First-principles data

Q: What does r2SCAN meta-GGA give for Pd2P4S5O7 [P1, no. 1] (remark: doubtful: the cell and its end members may not have kept one structure)?
A: The energy of mixing from PdP2O6 and PdP2S6 in the Pmna structure is -3.846 meV/atom.

Task: estimate the WC result for Pd2P4SO11 [P2] (remark: doubtful: it includes the strain energy of another functional's geometry).
Answer: energy of mixing from PdP2O6 and PdP2S6 in the Pmna structure 47.13 meV/atom